Task: estimate the r²SCAN result for an In atom (bonded to 6 O; 2.70 Å from the defect) at interstitial H (charge +1; as a hydroxyl; nearest metals In at 2.5 Å, Zn at 2.5 Å, Zn at 2.7 Å, Zn at 2.7 Å and In at 2.7 Å) in a-InGaZnO₄ (cooling rate 270 K/ps) (remark: not checked against measurements; a learned potential made the glass; without the cell's charged background, about 0.2 eV higher per unit of positive charge; with the core hole its sign may differ).
Answer: initial-state contribution to the In 1s binding energy shift from the average over In atoms in the defect-free film 0.59 eV and initial-state ΔBE(In 1s) vs. the same atom without the defect 0.30 eV